First-principles data

When W2Re2S5Te3 in P3m1 is calculated with LDA, the DOS within ~0.4 eV of E_F is 0.354 states/eV per atom.

We ran rVV10 on Sn2Re2S3Te5 in P3m1 and found that its heat of formation is 0.0 eV per atom.